DFT results

compound	space group	system	theory	remark	result
rhombohedral GaRhF₆	R3̄	-	r2SCAN	-	electron band mass 2.66 m_0
tetragonal Ti₂MoCu	P4/mmm	-	TM	-	mean atomic volume 15.0 A^3/atom
Ca2PbBr6	C2/m	+2.4% biaxial strain in the (001) plane	r2SCAN+D3(BJ)	without LO-TO splitting	highest Γ-point phonon frequency 225 cm-1
tetragonal YScIn₂N₄	P4mm	(001) plane strained biaxially by +2%, remaining dimensions unchanged	r2SCAN	without LO-TO splitting	highest Γ-point phonon frequency 614 cm-1
cubic WTa	Fd3̄m	using the WMo cell parameters	PBEsol	-	N(E) within ~0.2 eV of EF 0.622 states/eV per atom; intraband plasma frequency ωp (isotropic average) 8.627 eV; ⟨ρλ⟩ (orientational average) 6.038 10⁻¹⁶ Ω m²
Li2GeSe3	Imm2	+1% biaxial strain in the (001) plane	r2SCAN	-	lowest optical-branch frequency at the BZ center (negative for an imaginary mode) 52.94 cm-1
Fr2Cs3RbH6	Cm	-	PBEsol	doubtful	electron band mass 0.42 m_0
tetragonal Hf₂TiInC	P4/mmm	-	SG4	without LO-TO splitting	highest Γ-point phonon frequency 629 cm-1
tetragonal ordered AlP₀.₂Sb₀.₈	I4̄	(001) biaxial strain, ε = +1.2%	HSE06	-	calculated E_gap 1.73 eV
tetragonal Hf₄PbGe	I422	-	r2SCAN	-	ρ 13.03 g cm⁻³; mean nearest-neighbour (NN) spacing 2.853 angstrom; a-axis length 6.782 angstrom; cell parameter along the c axis 5.509 angstrom; avg. NN distance at the Ge site (10 neighbors) 2.889 angstrom
orthorhombic BaPtO₃	Cmcm	-	SevenNet-l3i5 (machine-learned potential)	-	E_form -1.38 eV atom⁻¹
trigonal Na₃Nb₂BiO₉	P3̄m1	-	MACE-MPA-0 (machine-learned potential)	-	lowest optical-branch frequency at the BZ center (negative for an imaginary mode) -105.1 cm-1